With DFT-PBEsol, we obtain for Zn at the (10-12)[1-210] symmetric tilt grain boundary in hcp Ru (1.46 solute atoms per nm²) (remark: the same calculation in r2SCAN missed its lab check) a lowest segregation energy E_seg,min with respect to the most stable solute site in bulk Ru (negative if bound) of -0.59 eV.